Bi2WO6 [P212121, #19], (120) facet
functional: r²SCAN
γ_surf: 0.5 J/m2

BaYAuTe3 [Cmcm, #63], (011) facet
functional: r2SCAN+rVV10
γ_surf: 0.5 J/m2

Zr15WN16 [P-3m1], (20-21) surface
functional: r²SCAN
γ_surf: 2.1 J/m2

Zn3Ge5Re4O6N10 [Cm], (001) surface
functional: r²SCAN
remark: may be polar
γ_surf: 1.7 J/m2

ordered In0.5Ga0.5N [Pmc21, #26], (130) facet
functional: r2SCAN+rVV10
γ_surf: 1.9 J/m2

AgSe [Cmcm, #63], (130) facet
functional: r²SCAN
γ_surf: 0.3 J/m2

CuAl2PN4 [I-4, #82], (103) facet
functional: r2SCAN+rVV10
γ_surf: 2.6 J/m2

Fe3Ga2 [R-3m], (01-12) surface
functional: r²SCAN
remark: perhaps lowered by a distortion
γ_surf: 1.6 J/m2

HfW2O6 [P21/c, #14], (010) facet
functional: r²SCAN
γ_surf: 1.7 J/m2

Nd7Sc8ThO24 [Pm, #6], (10-2) facet
functional: r²SCAN
γ_surf: 1.3 J/m2

Ba6Sr4V6O25 [P1, #1], (001) facet
functional: r²SCAN
γ_surf: 0.6 J/m2

Ca2Fe6O11 [R32, #155], (0001) facet
functional: r2SCAN+U
γ_surf: 1.1 J/m2

Zn2ScGaO5 [P63/mmc, #194], (10-10) facet
functional: r²SCAN
γ_surf: 1.1 J/m2

K2SiO3 [Cmce, #64], (041) facet
functional: r²SCAN
γ_surf: 0.3 J/m2

Ir2Cu3Ge2 [Ibam], (130) surface
functional: r²SCAN
remark: perhaps lowered by a distortion
γ_surf: 1.1 J/m2

TaNi [Cmcm, #63], (001) facet, spin-unpolarized
functional: r²SCAN
γ_surf: 2.7 J/m2

SrSnSe2 [C2/m], (31-1) surface
functional: r2SCAN+rVV10
γ_surf: 0.3 J/m2

scheelite-type PbWO4 [I41/a, #88], (213) facet
functional: r²SCAN
γ_surf: 0.3 J/m2

hcp Cu, (20-21) facet
functional: r²SCAN
γ_surf: 1.7 J/m2
experimental value: Cu (Fm-3m): mean surface energy = 1.78 J/m²

Lu6Pt7Cu [R-3, #148], (21-30) facet
functional: r²SCAN
γ_surf: 1.4 J/m2

(CO2)(TeF6) [P2/m, #10], (120) facet
functional: r2SCAN+rVV10
γ_surf: 0.1 J/m2

Ru2B [P-3m1, #164], (0001) facet
functional: r²SCAN
γ_surf: 2.2 J/m2

LaPaO4 [I41/amd, #141], (112) facet
functional: r²SCAN
γ_surf: 0.8 J/m2

MgCdHfS4 [Imma, #74], (110) facet
functional: r2SCAN+rVV10
γ_surf: 0.7 J/m2

MgCuGa2 [Pnma, #62], (001) facet
functional: r²SCAN
γ_surf: 0.9 J/m2

ZrVBi [I4/mmm, #139], (001) facet
functional: r2SCAN+rVV10
γ_surf: 0.7 J/m2

HfZr2N3 [I4/mmm, #139], (110) facet
functional: PBEsol
γ_surf: 1.6 J/m2

CsYSc2Te4 [R-3m, #166], (0001) facet
functional: r²SCAN
γ_surf: 0.3 J/m2

Rb2NaLiSrCa3I12 [C2, #5], (001) facet
functional: r2SCAN+rVV10
γ_surf: 0.1 J/m2

CaSc4O6 [Cmcm], (025) surface
functional: r²SCAN
γ_surf: 1.2 J/m2

PtSn2O6 [P42/mnm, #136], (111) facet
functional: r2SCAN+rVV10
remark: may be polar
γ_surf: 2.0 J/m2

Sr2La4Al6O16(O2) [Pm, #6], (110) facet
functional: r²SCAN
remark: may be polar
γ_surf: 1.5 J/m2